LAK on r2SCAN geometries predicts that a Zn atom (bonded to 4 O at 1.91 to 2.14 Å) in InGaZnO$_{4}$ in the amorphous phase (melt-quench model no. 1, without defects) (remark: such values missed their lab check; a learned potential made the glass) has a nuclear quadrupole coupling constant C_Q of ⁶⁷Zn of 25.5 MHz.